Simulation summary

Crystal, Symmetry, Theory, Heat of formation [eV per atom]
ThCr2Si2-type LaIr2Si2, -, r²SCAN, -1.1
Li6Sn2O7, "C2/c, no. 15", r²SCAN, -2.0